First-principles data

## amorphous oxide with a metal composition of In:Ga:Zn = 5:1:6, Ga atom (bonded to 4 O; 3.86 Å from the defect) at interstitial H (charge +1; as a hydroxyl; nearest metals Zn at 2.4 Å, Ga at 2.5 Å, In at 2.7 Å, In at 2.7 Å and In at 3.0 Å)
DFT (r2SCAN) results
remark: not checked against measurements; a learned potential made the glass; includes a lasting rearrangement of the glass; without the cell's charged background, about 0.2 eV higher per unit of positive charge; with the core hole its sign may differ
initial-state ΔBE(Ga 1s) vs. the Ga mean in the defect-free film: -0.21 eV
initial-state Ga 1s core-level shift (CLS) from the same atom's binding energy in the pristine structure: 0.02 eV

## bare WC(0001), ending in W, ordered monolayer of the phosphonic acid C8H19O3P (R-PO(OH)2 → RPO3H* + ½ H2, R = octyl), coverage 3.9 molecules nm⁻², 2 per surface cell
rev-vdW-DF2 results
number of gauche defects in the chains: 0 per cell
average number of bonds between adsorbate and surface, N_b: 3 per molecule
mean bonding distance between oxygen in the molecule and tungsten in the surface: 2.26 angstrom

## amorphous In-Ga-O with In:Ga = 3:1, O atom (bonded to 2 In and 1 Ga; 3.03 Å from the defect) at an O vacancy (charge 0; the missing O was bonded to 3 In; nearest metals In at 1.6 Å, In at 2.2 Å, In at 2.6 Å, In at 2.8 Å and Ga at 3.0 Å)
DFT (r2SCAN) results
remark: such values missed their lab check; a learned potential made the glass
oxygen-17 quadrupolar coupling C_Q: 4.72 MHz
EFG asymmetry parameter η: 0.40

## ferroelectric orthorhombic Hf0.5Zr0.5O2 (space group Pca21) with 1.56% of the anion sites occupied by S, zero stress, one Hf16Zr16O63S SQS supercell, coherent switching, oxygen moving across the cation planes, Pbcm pathway
DFT (r2SCAN) results
remark: not checked against measurements
ferroelectric switching energy barrier: 143.5 meV per formula unit
energy of the polarization-reversed state with respect to the starting state, for a fixed dopant arrangement: 0.9 meV per formula unit
switched charge density along c divided by two (P_s): 65.7 μC cm⁻²

## orthorhombic titanium disilicide (TiSi2) [Fddd], I at an interstitial site, host Si forced off its site and replaced there by I, exposed to 1 bar I2 gas, compound formation suppressed
r²SCAN+rVV10 on rescaled r²SCAN geometries results
remark: not checked against measurements; the small cell strains the interstitial, raising its energy
log10 of the iodine solubility (atoms per host atom) at 100 °C: -68.0
log10 of the iodine solubility (atoms per host atom) at 400 °C: -40.0
log10 of the iodine solubility (atoms per host atom) at 800 °C: -27.0

## Sn substituting for Cu at the Σ5 (310)[001] symmetric tilt grain boundary in θ-CuAl2, most stable site, one solute atom per 0.91 nm²
DFT (r2SCAN) results
r_min(Sn–Cu) measured from the solute: 2.43 angstrom
r_min(Sn–Al) measured from the solute: 2.68 angstrom
Sn solute charge from Bader analysis: -1.01 e
atomic volume of the Sn solute (Voronoi): 16.9 Å3

## aluminum on the gallium site with added hydrogen near the interface of a-Al2O3 on a-InGaZnO4, 2.6 Å into the a-InGaZnO4 from interface 2
HISS results
remark: one site in one model; not checked against measurements
ΔE of the passivation reaction with H2 molecules as reference, E_F = midgap of a-InGaZnO4 (ΔE < 0 exothermic): -2.40 eV

## (101) surface of α-cristobalite SiO2 with 4.9 Q³ silanols/nm², band of the bend of CH bonded to two C and Ru (mixed with the C-C stretch of CH bonded to two C and Ru; the 3rd highest in wavenumber of 5 such; 2 modes per cell) at the reacting site before the step O-Ru(C5H5)* + H2O + H2O → O-Ru(OH)* + CpH + H2O (earlier: RuCp2 binds at O-H and loses Cp as CpH), supercell cross-section 1.6 nm²
rev-vdW-DF2 results
remark: not checked against measurements
infrared intensity per cell for polarization perpendicular to the surface: 1.6 km/mol

## elemental silicon (Si), pair made of a substitutional Pt impurity and Na at an interstitial site, charge-state-specific ground-state geometry
DD-r²SCAN results
remark: the spin is unsure
ε(-/0) − E_v: 0.90 eV
shift per unit pressure of the (0/-1) defect level measured from the valence band edge, E_T − E_V: -3 meV/GPa
pressure coefficient of E_C − ε(0/-1): -14 meV/GPa

## amorphous Ga-Zn-O with Ga:Zn = 2:1, Ga atom (bonded to 4 O at 1.88 to 1.94 Å), defect-free, melt-quenched sample 3
r²SCAN with semicore states results
remark: such values missed their lab check; a learned potential made the glass
gallium-71 quadrupolar coupling C_Q: 22.9 MHz

## bare monoclinic ZrO2(-111), Cl atom (bonded to Mo; Cl-Mo 2.28 Å) of intact adsorbed MoOCl4, coverage 0.75 per nm²
r²SCAN ΔSCF on r²SCAN+rVV10 geometries results
remark: not checked against measurements; partly dissociated, with a bond stretched by over 18%
ΔBE(Cl 2p3/2) vs. Cl bonded to Mo in MoOCl4(g): -1.70 eV
initial-state contribution to the chlorine 2p3/2 chemical shift from chlorine bonded to molybdenum in MoOCl4 vapour: -0.64 eV
screening contribution to the Cl 2p3/2 binding energy shift with respect to Cl bound to Mo in gaseous MoOCl4: -1.06 eV

## Si0.5Ge0.5(100)-(2×1), with one H on each dimer atom, etch step (*Ge)(*Si)Si(OH)2 + H2O(g) + H2O(g) → (*Si)Si(OH)3 + *GeH + H2O(g) (H2O breaking the Si-Ge back bond, with a second H2O as the proton's relay; once the site has reacted with 1 H2O), at the Si that starts bonded to O at 1.64, O at 1.65, Si at 2.36 and Ge at 2.40 Å, whose 2.40 Å bond breaks, 1.22 nm² cell
HSE06-D3(BJ)//r²SCAN+rVV10 results
remark: its k-points omit Γ, so the gap may be too wide; one random arrangement of the alloy
calculated energy gap E_g of the thin slab with its surface states prior to the reaction: 2.10 eV
slab HOMO energy vs. vacuum before the reaction step: -5.21 eV
pre-reaction lowest unoccupied energy level of the slab with respect to vacuum: -3.10 eV
calculated energy gap E_g of the thin slab with its surface states at the transition state: 1.78 eV
calculated electronic band gap of the thin slab model at the end of the step, including surface states, with any evolved gas removed: 2.19 eV
E_HOMO of the reacted slab (E_vac = 0, any gas product removed): -5.39 eV

## Si–Cl bond-breaking reaction in water between HF and the Si(SiH3)3–Cl cluster model of halogen-etched Si, 4 additional explicit H₂O, etchant at 1 mol L⁻¹, associative reaction path
PBE0-D3(BJ)/SMD//B3LYP-D4 results
remark: this method missed its lab check
ΔG‡ at 25 °C (maximum rise in G from the reactants or any prior minimum): 46.8 kJ/mol
per-bond log10 TST rate (rate in s⁻¹) for 1 M etchant at T = 25 °C: 4.6

## tetragonal strontium titanium oxide [I4/mcm], substitutional Re impurity at the Ti site, net magnetization 2 μB (q = +1), 3 μB (q = 0)
DD-r²SCAN + one-dimensional multiphonon theory with HSE06 coupling results
remark: the carrier changes its orbital on the way; depends on the cell's size; may include a distortion of the host itself; from an extrapolated curve; such values missed their lab check badly, and real capture can be far faster
σ_p (direct multiphonon, 300 K, q = 0): 1.2e-21 cm²

## amorphous Ga2O3, Ga atom (with a share of the trapped electrons; neighbours O at 1.87, 1.88 and 1.91 Å; nearest metal Ga at 2.40 Å; 3.31 Å from the defect) at interstitial H (charge -1; as a hydroxyl; nearest metals Ga at 2.3 Å, Ga at 2.3 Å, Ga at 2.4 Å, Ga at 2.5 Å and Ga at 2.9 Å)
HSE06 on r²SCAN geometries results
remark: such values missed their lab check; a learned potential made the glass; metals trap two of the electrons; includes a lasting rearrangement of the glass
gallium-71 quadrupolar coupling C_Q: -25.2 MHz
EFG asymmetry parameter η: 0.35

## rock-salt MgO with 4 Ba for Mg in 16 formula units, one quasi-random cell, stress-free, space group P1, pseudocubic axes a ≤ b ≤ c
DFT (LDA) results
remark: not checked against measurements; the rock-salt cell is probably only metastable; the rock-salt cell is partly reconstructed
maximum angular distortion of the unit cell from 90°: 5.2 °

## amorphous In-Zn oxide (In:Zn = 5:1), In atom (with a share of the trapped electrons; neighbours O at 2.21, 2.26, 2.27 and 2.44 Å; nearest metal Zn at 2.73 Å; 2.05 Å from the defect) at an O vacancy (charge 0; the missing O was bonded to 2 In and 1 Zn; nearest metals Zn at 1.7 Å, In at 2.1 Å, In at 2.5 Å, Zn at 2.7 Å and In at 3.0 Å)
DFT (r2SCAN) results
remark: a learned potential made the glass; it may ionize in a larger cell
additional s electron count in the atom's sphere compared with its defect-free value: 0.16

## gaseous MnCp(CO)2(PF3)⁻, doublet, anion of: dicarbonyl(cyclopentadienyl)(trifluorophosphine)manganese
ωB97X-D3(BJ) results
∠Cp–Mn–P: 119 °

## amorphous In2O3, O atom (bonded to 3 In; 3.45 Å from the defect) at an O vacancy holding two H (charge +2; as one H on metal and a hydroxyl; the missing O was bonded to 3 In; nearest metals In at 2.2 Å, In at 2.3 Å, In at 2.4 Å, In at 3.2 Å and In at 3.2 Å)
DFT (r2SCAN) results
remark: such values missed their lab check; a learned potential made the glass
oxygen-17 quadrupolar coupling C_Q: 6.13 MHz
EFG asymmetry parameter η: 0.11

## CoAl [Pm-3m], free-standing 1.91 nm diameter [110] nanowire, 102 atoms per repeat, as Al51Co51, 300 K, current along the wire
r²SCAN on rescaled PBEsol geometries results
remark: not checked against measurements; the k-mesh may miscount a channel
ballistic conductance: 11.7 G₀
ballistic conductance per unit cross-sectional area: 0.315 ×10¹⁵ S/m²
ratio of ballistic conductance per cross-sectional area to that of the bulk: 0.829
CRTA conductivity divided by the bulk value at identical τ: 0.510
majority-spin fraction of the ballistic conductance: 52 %

## Sb substituting for one Si atom at a depth of 3.4 Å in Si/Ti-terminated TiSi(210), b < c < a setting
RPBE on rescaled rev-vdW-DF2 geometries results
remark: the same calculation in rev-vdW-DF2 missed its lab check on pure metals
reaction energy of Sb-for-Si substitution by SbH3 gas, with 3/2 H2(g) and solid Si as by-products: 0.99 eV
solute segregation energy (zero at the corresponding site 5.0 Å deep, negative where this site is more stable): 0.08 eV

## zinc(II) oxide (ZnO), substitutional Cr impurity at the Zn site, charge state +2, 2 unpaired electrons, free-carrier scattering neglected, defect concentration 1 × 10²⁰ cm⁻³
PBEsol (partly with r²SCAN force constants) + T-matrix and Boltzmann transport results
remark: the same calculation in r2SCAN missed its lab check on dopants that give free carriers; leaves out scattering by the defect's spin or reorientation; the longest shear waves are probably too slow
average mass-only phonon-defect scattering rate at 0.5 THz: 0.00053 ns⁻¹
average mass-only phonon-defect scattering rate at 1 THz: 0.0080 ns⁻¹

## cubic zirconium mononitride (ZrN) [Fm-3m], S bound to the Zr vacancy, S adjacent to 1 N
r²SCAN+rVV10 on rescaled r²SCAN geometries results
remark: not checked against measurements; the lowest interstitial has a host atom off its site, which may take a high barrier to reach; in the undisturbed crystal it would dissolve less, bind to vacancies much more strongly and perhaps move faster; the small cell strains the interstitial, raising its energy
E_b of interstitial S to the vacancy (no ZPE, E_b > 0 for attraction): 1.93 eV
trapping energy of interstitial sulfur at the vacancy (positive if trapping is favourable, including r2SCAN zero-point energy): 1.95 eV

## gaseous GeMe2, name: dimethylgermanium
binary-encounter-Bethe (BEB) theory on G0W0 levels//ωB97X-D3(BJ) results
remark: not checked against measurements; a structure keeps a stray imaginary mode
total electron ionization cross section at 10 eV: 0.450 Å²
total electron ionization cross section at 12 eV: 1.18 Å²
total electron ionization cross section at 15 eV: 2.42 Å²
total electron ionization cross section at 20 eV: 5.06 Å²
total electron ionization cross section at 30 eV: 8.41 Å²
total electron ionization cross section at 50 eV: 10.6 Å²

## wurtzite GaN alloyed with Ca and Si at 8.33% and 8.33% of the cation sites, respectively, 0% biaxially strained (0001) film, disorder represented by a single Ga40Ca4Si4N48 SQS, concerted polarization flip through the flat-layered hexagonal structure
DFT (LDA) results
remark: not checked against measurements
ferroelectric switching energy barrier: 536.5 meV per formula unit
energy of the polarization-reversed state with respect to the starting state, for a fixed dopant arrangement: 0.6 meV per formula unit
switched charge density along c divided by two (P_s): 134.7 μC cm⁻²

## cubic boron nitride, substitutional Co impurity at the B site, charge +1, spin 1/2, about Cs symmetry, nucleus: N with 3 B at 1.56 to 1.57 Å and 1 Co at 1.75 Å, 1.75 Å from the atom with the most spin, mean of 2 alike
hybrid DFT (HSE06) results
principal component of A(¹⁴N) with the smallest absolute value: -1.16 MHz
nitrogen-14 hyperfine interaction tensor eigenvalue with the middle absolute value: 2.24 MHz
largest-magnitude principal value of the ¹⁴N hyperfine tensor: -10.6 MHz
part of the ¹⁴N hyperfine constant a_iso due to core-electron spin polarization: 3.01 MHz

## an O vacancy near the interface of nitrided SiO2 on the polar faces of 4H-SiC, 2.3 Å into the amorphous SiO2 from interface 1, the Si face, (0001), of 4H-SiC against nitrided SiO2, total charge +1, reaction: Si-H-Si → Si-Si + H on a nearby anion
hybrid DFT (HSE06) results
remark: one path at one site in one model; the products have a lower arrangement; not checked against measurements
reaction energy (negative = exothermic): 1.38 eV

## gas-phase ion-pair formation e⁻ + WCl4(OiPr)2 → WCl4(OiPr)⁻ + OiPr⁺ (rearranged) + e⁻
r²SCAN-D4//ωB97X-D3(BJ) results
remark: not checked against measurements
0 K thermochemical limit for the reaction: 6.31 eV

## Ag_Pd point defect in a free-standing Cairo-pentagonal PdS2 monolayer
hybrid DFT (HSE06) results
remark: a hybrid suits the metal reservoir poorly; a lower bound, as the guest's own compounds aren't counted; not checked against measurements
formation energy in charge state 0, S-rich conditions, with Ag in equilibrium with fcc Ag: 0.50 eV
formation energy in charge state 0, Pd-rich conditions, with Ag in equilibrium with fcc Ag: 1.78 eV

## a free-standing (010) film of 6 cation layers cut from polar orthorhombic (Pca21) Hf0.5Zr0.5O2, polar axis c, Hf and Zr in alternate planes, 2×1 cell, bare, doped with 1 Sr for Hf and 1 O vacancy per 53 Å² cell, dopants in the outermost cation layer
r²SCAN on r²SCAN+rVV10 geometries results
remark: not checked against measurements
solution energy with chemical potentials set by B1 SrO and m-HfO2: -1.219 eV per Sr
dopant-induced shift in the vacuum-level step ΔE_vac (dopant side minus far side): -1.52 eV

## gas-phase ligand exchange Cu(dmap)2 + AlCl3 → Cu(dmap)Cl + Al(dmap)Cl2, dmap: 1-dimethylamino-2-propoxide
r²SCAN-D4//ωB97X-D3(BJ) results
remark: not checked against measurements
ΔH_rxn at 298 K: -118.7 kJ/mol

## amorphous MgSiO3 with one added La atom, midgap Fermi level
r²SCAN+rVV10 on r²SCAN geometries results
remark: not checked against measurements; a learned potential made the glass
charge state with the lowest formation energy: 3 e